{"compound": "Co4Fe3Pt", "space_group": "I4/mmm, tetragonal", "system": "neutral Pt antisite on the Co site (PtCo), relative to the pure elements, supercell of 32 atoms", "method": "PET-OMat-S (machine-learned potential)", "E_f [eV]": 0.01}